Simulation summary

wurtzite AlN [P63mc], Al on N's site, charge +3, spin 1/2, about C1 symmetry, nucleus: Al with 3 N at 1.79 to 1.94 Å and 1 Al at 2.31 Å, 2.31 Å from the atom with the most spin; PBEsol on HSE06 geometries (remark: this charge is never the stable one); ²⁷Al CQ -18.0 MHz; Voronoi atomic spin population ρ 0.166 electrons
HCO(ads) → CO(ads) + H(ads) on Si-terminated RhSi(011) (MnP type, axes b < a < c); harmonic transition-state theory on rev-vdW-DF2 (remark: this method missed its lab check on barriers); log10(kf/s⁻¹) at 200 °C 6.7; log10(kf/s⁻¹) at 300 °C 7.9; log10(kf/s⁻¹) at 400 °C 8.8; log10 kb (s⁻¹ per site, unit coverages) at 300 °C 4.4
gaseous MoCp(CO)(NO)⁻, doublet, anion of: carbonyl(cyclopentadienyl)(nitrosyl)molybdenum; ωB97X-D3(BJ); zero-point energy 2.702 eV
O vacancy near the SiO₂/Si₀.₇₅Ge₀.₂₅(110) interface, Si₀.₇₅Ge₀.₂₅ coherently strained to Si, site with bonds to 2 Si in the amorphous SiO₂ layer, 3.4 Å from interface 2, EF at the top of the Si₀.₇₅Ge₀.₂₅ valence band, with respect to O₂ molecules; r2SCAN (remark: one site in one model; not checked against measurements); ΔHf (q = +2) 6.58 eV; ΔHf (q = 0) 5.33 eV